Computed values

At the DFT (PBEsol) level, Au2InGaS4 (space group P2221) shows a volume of 22.1 Å³ per atom.

According to PET-MAD-S 1.6 (machine-learned potential), NiPtZr2Si4 (space group Cmc21, No. 36) ((001) biaxial strain, ε = +0.75%) has a volume of 15.9 Å³ per atom.